Calculated properties

Br3Cl2Cs2GeI (Cm) was studied in PET-OMat-S (machine-learned potential), where its formation energy from the elements equals -1.32 eV/atom.